DFT results

crystal	system	theory	remark	¹⁷O quadrupolar coupling constant C_Q [MHz]
amorphous InGaZnO4 quenched at 3 K/ps	O atom (bonded to 2 In, 1 Ga and 1 Zn; 2.89 Å from the defect) at interstitial H (charge -1; as H on metal; nearest metals Zn at 1.5 Å, Ga at 2.5 Å, Ga at 2.7 Å, In at 2.9 Å and Ga at 3.0 Å)	HSE06 on r2SCAN geometries	such values missed their lab check; a learned potential made the glass; usually not the lowest form at this charge; includes a lasting rearrangement of the glass	2.98